With PBEsol on HSE06 geometries, we obtain for S on O's site in HfZrO4 (Pc) (polar orthorhombic phase, Hf and Zr in alternate (001) planes, charge +3, spin 1/2, on the O site with 2 Hf and 1 Zr at a mean 2.11 Å, about C1 symmetry, nucleus: Zr with 7 O at 1.97 to 2.37 Å, 4.38 Å from the atom with the most spin) (remark: this charge is never the stable one; the isotropic part is numerically unsure by about 3 MHz; the isotropic part lacks core polarization) an isotropic ⁹¹Zr hyperfine coupling a of -2.68 MHz.
Calculations on a C–Al defect pair (C_O–Al_Zr) in monoclinic zirconia (P21/c) (charge 0, spin 1/2, on the O site with 3 Zr at a mean 2.09 Å, about C1 symmetry, nucleus: Zr with 7 O at 2.03 to 2.34 Å, 3.31 Å from the atom with the most spin) with PBEsol on HSE06 geometries (remark: this charge is never the stable one; the isotropic part is numerically unsure by about 3 MHz; the isotropic part lacks core polarization) yield an isotropic ⁹¹Zr hyperfine coupling a of -8.64 MHz.